Simulation summary

Task: estimate the HSE06 hybrid DFT result for substrate-free 1L 2H-WSe2 with one Ru adatom.
Answer: most stable charge with Fermi level in mid gap 0.00 e, highest stable charge 1 e and lowest stable charge -1 e

Task: estimate the PBE0-D4//rev-vdW-DF2 result for the crystal-to-vapor transition 1/2 Ga2(NiPr2)2H4 → GaC6H16N (molecular crystal, space group C2/c, 2 formula units per primitive cell, hypothetical packing copied from the Al analogue) (remark: the same calculation in rev-vdW-DF2 missed its lab check on differences between like compounds).
Answer: static sublimation energy (no vibrations) 128.4 kJ/mol and sublimation enthalpy at 298 K 121.9 kJ/mol

Task: estimate the r2SCAN meta-GGA result for slip by 1/3[-1-123] on (11-22) in BeO [P63mc] (between atomic planes 0.86 Å apart) (remark: not checked against measurements).
Answer: unstable stacking fault energy (also relaxed sideways) 2992 mJ/m² and fraction of the slip at the energy's maximum (also relaxed sideways) 0.69

Q: What does ωB97M-V//ωB97X-D3(BJ) give for gaseous Ru(EtCp) (name: (ethylcyclopentadienyl)ruthenium) (remark: a ground state's spin is unsure)?
A: The change in the anion's energy on relaxing from the neutral's geometry is -0.01 eV.

Q: What does RPBE//r2SCAN+rVV10 give for the reaction Ge-H* + HfCl4 → Ge-Cl* + HfHCl3 (ligand's swap with surface hydrogen) on Ge(100)-2×1 with both atoms of every dimer capped by a single H (1.28 nm² cell) (remark: not checked against measurements)?
A: The activation barrier (from the adsorbed state) is 0.96 eV, the transition-state energy (relative to the separated reactants) is 1.47 eV, the reverse barrier (from the adsorbed products) is 0.06 eV and the overall barrier (largest rise from any state to a later one, desorption included) is 1.47 eV.

Q: What does r2SCAN+rVV10 give for titanium-doped wurtzite Al0.67Sc0.33N (18.8% of the cation sites) with 6.25% compensating cation vacancies (stress-free, one quasi-random Al20Sc16Ti9N48 cell, single domain)?
A: The clamped-ion piezoelectric constant e33 is -0.04 C/m², the internal-strain part of the piezoelectric constant e33 is 6.39 C/m² and the clamped-ion elastic constant C33 is 345 GPa.

Q: What does B3LYP-D4/C-PCM give for the third transition state in the aqueous cleavage of the Ge-N bond of Ge(OH)3-NH2 (a cluster model of the oxidised surface of a nitride of Ge) by OH⁻ (3 further explicit waters, etchant at 1 mol/L, associative path; at this point: H transfer)?
A: The Ge-N distance (bond to the leaving group) is 2.117 Å and the magnitude of the imaginary frequency is 880 cm-1.

Q: What does ωB97M-V//r2SCAN+rVV10 give for AlMe3 adsorbed on hydroxylated β-Ga2O3(010), with 5.8 terminal OH and 5.8 bridging OH per nm² (coverage 0.73 per nm², intact) (remark: not checked against measurements; at best metastable, as a reacted form is lower in r2SCAN+rVV10)?
A: The adsorption energy (against half a free Al2Me6 molecule) is -1.04 eV.

Task: estimate the GGA-PBEsol result for migration of the Co interstitial in zinc-blende Si0.5Ge0.5 [F-43m, cubic] (an ordered alloy, path: the lowest for long-range travel, charge +1) (remark: not checked against measurements).
Answer: migration barrier 0.49 eV

Task: estimate the DD-PBE0 on HSE06 geometries result for the (P_Si–H_i) defect complex in sinoite (Si2N2O) (charge +1, spin 1/2, about C1 symmetry, nucleus: P with 1 O at 1.55 Å and 3 N at 1.64 Å, part of the defect, 3.09 Å from the atom with the most spin) (remark: this charge is never the stable one).
Answer: net spin on the atom (in its Voronoi cell) 0.000 electrons

Q: What does r2SCAN meta-GGA give for an In atom (with a share of the trapped electrons; neighbours O at 2.11, 2.14 and 2.15 Å; nearest metal Zn at 2.52 Å; 3.75 Å from the defect) at interstitial H (charge -1; as a hydroxyl; nearest metals Ga at 2.7 Å, Zn at 2.7 Å, In at 2.9 Å, In at 2.9 Å and In at 3.1 Å) in amorphous In-Ga-Zn oxide (In:Ga:Zn = 2:2:1) (remark: not checked against measurements; a learned potential made the glass; metals trap two of the electrons, and in HSE06 such forms are almost never as stable as charge +1; without the cell's charged background, about 0.2 eV higher per unit of positive charge; with the core hole its sign may differ)?
A: The initial-state In 1s binding-energy shift (relative to its element's mean in the defect-free film) is 0.05 eV and the initial-state In 1s binding-energy shift (relative to the same atom without the defect) is 0.01 eV.

Q: What does ωB97X-D3(BJ) give for gaseous SnCl(NH2)2 (name: diamidochlorotin)?
A: The Sn-Cl distance is 2.346 Å, the Sn-N distance (center to ligand) is 2.033 Å, the smallest Cl-Sn-N angle is 103 degrees, the largest Cl-Sn-N angle is 104 degrees and the N-Sn-N angle is 105 degrees.

Task: estimate the rev-vdW-DF2 result for stepped Ir(211) with one Ir atom at a depth of 4.6 Å replaced by Al.
Answer: height of Al above the clean surface's top atoms -4.60 Å, displacement of Al from the lattice site 0.01 Å, distance from Al to the nearest Ir 2.70 Å, Bader charge of Al 2.14 e and largest displacement of a host atom 0.02 Å

Q: What does GGA-PBEsol give for anatase-phase TiO2 with 1 Ti replaced by Sc and 1 O replaced by F in a cell of 8 formula units (lowest arrangement found, stress-free, space group Cmm2, the ideal anatase cell's axes a ≤ b) (remark: not checked against measurements)?
A: The lattice constant a is 3.790 Å, the lattice constant b is 3.805 Å, the lattice constant c is 9.702 Å and the volume per formula unit is 34.98 Å³.

Task: estimate the rev-vdW-DF2//r2SCAN+rVV10 result for (cyclopentadienyl)tris(dimethylamido)hafnium adsorbed on a full inhibitor layer of benzenethiol (bound by PhSH + OH* → C6H5S* + H2O; 4.2 per nm²) on amorphous HfO2 with 6.7 OH per nm² (1.19 nm² cell) (remark: not checked against measurements; one patch of a glass that a learned potential made).
Answer: molecular adsorption energy (negative if bound) -0.74 eV

Task: estimate the PBEsol on r2SCAN+rVV10 geometries result for a zero-bias MIM junction of FE Hf0.5Zr0.5O2(001) (Pca2_1) with Mo(110) on both sides (8 cation planes thick, ordered alloy, bcc Mo strained to fit the film, abrupt single-domain model, polarization counted from cubic fluorite, with 1 O removed for each outermost cation at its top interface, polarized away from the top interface) (remark: the same calculation in HSE06 missed its lab check).
Answer: electron barrier (interface that the polarization points away from) 1.16 eV, electron barrier (interface that the polarization points toward) 1.30 eV, hole barrier (interface that the polarization points away from) 2.88 eV and hole barrier (interface that the polarization points toward) 2.74 eV